DFT results

Within DFT (PBEsol), the (001) surface of MnNi3Ga (C2/c) (8.2 Å film) is found to have a surface energy of 2.0 J/m².

Within DFT (PBEsol), MoZn3(0001) (P63/mmc, No. 194) (film thickness 15.5 Å) is found to have a surface energy of 1.9 J/m².

AlCaGaIr(11-20) (R3m, No. 160) (film thickness 4.3 Å) was studied in MACE-MPA-0 (machine-learned potential), where its surface energy equals 0.9 J/m².

The (110) surface of TaW5Mo4 (P4/mmm) (8.9 Å film) was studied in DFT (PBEsol), where its surface energy equals 3.3 J/m².

Within r²SCAN+SOC, orthorhombic palladium monosilicide(110) (film thickness 5.8 Å) (remark: doubtful: it includes the strain energy of another functional's geometry) is found to have a surface energy of 1.4 J/m².

HfInNiPt(110) (F-43m, No. 216) (film thickness 11.3 Å) was studied in HSE06 hybrid DFT (remark: doubtful: it includes the strain energy of another functional's geometry), where its surface energy equals 1.5 J/m².

Within DFT (PBEsol), Al5Cu4Rh(110) (P4/m, No. 83) (film thickness 9.3 Å) is found to have a surface energy of 1.7 J/m².

B11 AuTi(100) (P4/nmm, No. 129) (film thickness 5.0 Å) was studied in PET-OMat-S (machine-learned potential), where its surface energy equals 1.7 J/m².